[DFT-r2SCAN] tetragonal BaO3Ti, silicon-on-oxygen substitution (SiO), at the 1b Wyckoff position with 2 Ti nearest neighbours, average distance 2.05 Å (remark: the perfect host is probably unstable at 0 K): silicon Bader net charge at a total defect charge of +6 = 3.25 e
[DFT-PBEsol] Si on Ti's site in a stack of amorphous Al2O3 between TiN(001) electrodes with 5.2 more O per nm², interface #1, 1.0 Å from the electrode's outermost atomic layer, first shell of 5 N and 1 O, 8.6×10¹³/cm² (remark: one site in one model; the defect moves or rebonds away from this site): Bader charge of the Si atom = 3.10 e